{"compound": "K2ScNpSe4", "space_group": "No. 10", "method": "r2SCAN+rVV10", "per-atom electron population of the occupied K(3p) states": 6.0, "VBM-referenced center of mass of the occupied K 3p partial DOS [eV]": -14.76, "per-atom electron population of the occupied Sc(3d) states": 1.5, "per-atom electron population of the occupied Np(6d) states": 2.0, "per-atom electron population of the occupied Np(5f) states": 4.2, "VBM-referenced center of mass of the occupied Np 5f partial DOS [eV]": -0.78}
{"compound": "KNaPaI6", "space_group": "No. 163", "method": "r2SCAN+rVV10", "per-atom electron population of the occupied K(3p) states": 6.0, "VBM-referenced center of mass of the occupied K 3p partial DOS [eV]": -14.07, "per-atom electron population of the occupied Pa(6d) states": 2.4, "per-atom electron population of the occupied Pa(5f) states": 1.8, "VBM-referenced center of mass of the occupied Pa 5f partial DOS [eV]": -0.92, "per-atom electron population of the occupied I(5p) states": 5.3}
{"compound": "Ca2ZrPt3Ge4", "space_group": "P-4m2", "method": "r²SCAN", "per-atom electron population of the occupied Ge(4p) states": 3.1, "occupied Ge 4p band centre relative to EF [eV]": -3.23}
{"compound": "Sr4CrRe2O12", "space_group": "No. 166", "method": "r2SCAN+U", "per-atom electron population of the occupied Cr(3d) states": 4.1, "occupied Cr 3d band centre relative to EF [eV]": -3.84, "per-atom electron population of the occupied Re(5d) states": 4.0, "occupied Re 5d band centre relative to EF [eV]": -7.16, "per-atom electron population of the occupied O(2p) states": 5.0, "occupied O 2p band centre relative to EF [eV]": -4.81}
{"compound": "BaAgZnF6", "space_group": "No. 5", "method": "r²SCAN", "per-atom electron population of the occupied F(2p) states": 5.8, "VBM-referenced center of mass of the occupied F 2p partial DOS [eV]": -2.92}
{"compound": "Hf4Mn2In5", "space_group": "No. 10", "method": "r²SCAN", "per-atom electron population of the occupied Hf(5d) states": 3.1, "occupied Hf 5d band centre relative to EF [eV]": -2.14, "per-atom electron population of the occupied Mn(3d) states": 5.7, "occupied Mn 3d band centre relative to EF [eV]": -2.45, "per-atom electron population of the occupied In(5s) states": 1.1, "occupied In 5s band centre relative to EF [eV]": -6.02}
{"compound": "Mg2NbRh3", "space_group": "P-3m1", "method": "r²SCAN", "per-atom electron population of the occupied Nb(4d) states": 4.1, "occupied Nb 4d band centre relative to EF [eV]": -3.39, "per-atom electron population of the occupied Rh(4d) states": 8.5, "occupied Rh 4d band centre relative to EF [eV]": -2.96}
{"compound": "BaAsN", "space_group": "P-6m2", "method": "r2SCAN+rVV10", "per-atom electron population of the occupied N(2p) states": 3.2, "VBM-referenced center of mass of the occupied N 2p partial DOS [eV]": -7.99}
{"compound": "Sc8P3Te3Se", "space_group": "R-3m", "method": "r²SCAN", "per-atom electron population of the occupied Sc(3d) states": 1.9, "occupied Sc 3d band centre relative to EF [eV]": -2.65, "per-atom electron population of the occupied P(3p) states": 4.1, "occupied P 3p band centre relative to EF [eV]": -3.63, "per-atom electron population of the occupied Te(5s) states": 1.7, "occupied Te 5s band centre relative to EF [eV]": -12.40}
{"compound": "Y2Pt3AuGe4", "space_group": "No. 115", "method": "r²SCAN", "per-atom electron population of the occupied Ge(4s) states": 1.4, "occupied Ge 4s band centre relative to EF [eV]": -9.49, "per-atom electron population of the occupied Ge(4p) states": 2.9, "occupied Ge 4p band centre relative to EF [eV]": -4.10}
{"compound": "AgPd2Rh3Se8", "space_group": "No. 160", "method": "r²SCAN", "per-atom electron population of the occupied Ag(4d) states": 9.7, "occupied Ag 4d band centre relative to EF [eV]": -4.41, "per-atom electron population of the occupied Pd(4d) states": 8.9, "occupied Pd 4d band centre relative to EF [eV]": -3.16, "per-atom electron population of the occupied Rh(4d) states": 8.0, "occupied Rh 4d band centre relative to EF [eV]": -2.67}
{"compound": "YbB2O4", "space_group": "No. 60", "method": "r²SCAN", "per-atom electron population of the occupied O(2p) states": 4.2, "occupied O 2p band centre relative to EF [eV]": -8.03}